* HgCd2Te3, (010) thin film, about 14 Å thick ({110} on the underlying cubic axes), with S for the outermost Te: HSE06 calculated E_g (direct) 1.317 eV
* NiAs-type cobalt monoantimonide, Sb-site Sn, 1 in 16: r2SCAN+SOC (remark: doubtful: it includes the strain energy of another functional's geometry) substitutional energy 0.22 eV
* D022 Pt3V in I4/mmm, Pt-site Ni (site 1 of 2), 1 in 24: PBEsol (remark: doubtful: the cells may be in different spin or electronic states, so their differences needn't come from the stated change) substitutional energy 0.03 eV
* cubic Al12Ni in Im-3: MACE-MPA-0 (machine-learned potential) (remark: without LO-TO splitting) highest Γ-point phonon frequency 294 cm⁻¹